Calculated properties

crystal, space group, method, result
RbMn2AsO, I4mm, r²SCAN, magnetic moment 0.00 μ_B/atom
Mn1 N1 Zr3, No. 63, r²SCAN+rVV10, E_f -0.88 eV/atom